DFT results

1. amorphous WO3 with 4.1 OH per nm² (a model of tungsten's native oxide) versus amorphous HfO2 with 6.7 OH per nm², initial uptake of tetrakis(dimethylamido)hafnium after the inhibitor butanethiol (100 Pa; a layer with a one-molecule gap in each cell wherever it stays), precursor at 10 Pa: transition-state theory on HSE06-D3(BJ)//r2SCAN+rVV10 (no better than guessing on published processes) (remark: r2SCAN+rVV10 missed its lab check on sticking probabilities; first steps on ideal surfaces, not a film's selectivity; one patch of a glass that a learned potential made; the limits are for a further step that takes 1 s or no time; this approach missed its lab check on selectivity; uptake on HfO2 is rough; uptake on oxidised W is rough) lower limit of log10 of the uptake rate on oxidised W over that on HfO2 at 350 °C 0.0, log10(rox-W/r_HfO2) upper bound (350 °C) 1.4